[r²SCAN] hexagonal PuGa₂ in #191: ρλ along the worst axis = 23.3 ×10⁻¹⁶ Ω m², spin polarization of the current = -88 %
[r²SCAN] NbCo2Ni in R-3m: volume = 11.9 Å^3/atom
[r²SCAN+U] AcGeMoO6 in P312: absolute value of eQV_zz/h at the oxygen nucleus = 2.30 MHz, highest nuclear quadrupole resonance frequency of oxygen = 0.621 MHz
[r²SCAN] orthorhombic Na₅VO₄F₂ in #38: electric field gradient Vzz at V = -1.37 ×10²¹ V/m², V-site field-gradient asymmetry parameter = 0.29, absolute value of eQV_zz/h at the vanadium nucleus = 1.72 MHz, highest nuclear quadrupole resonance frequency of vanadium = 0.366 MHz, electric field gradient Vzz at F = -1.44 ×10²¹ V/m², F-site field-gradient asymmetry parameter = 0.23
[r²SCAN] antiperovskite Ti₃AlN: PDOS(EF) of titanium 3d orbitals per eV per atom of Ti = 1.13, PDOS(EF) of aluminum 3p orbitals per eV per atom of Al = 0.11, PDOS(EF) of nitrogen 2p orbitals per eV per atom of N = 0.083
[r²SCAN] cubic CaYIr in #216: reflectivity at 450 nm = 36 %, reflectivity at 550 nm = 43 %, reflectivity at 633 nm = 62 %, reflectivity at 650 nm = 64 %
[r²SCAN] tetragonal CaIn₆Sn in #123: calculated bandgap = 0.00 eV
[r²SCAN] tetragonal Pd₅Pt₄Ga₄ in #87: bulk modulus K = 175 GPa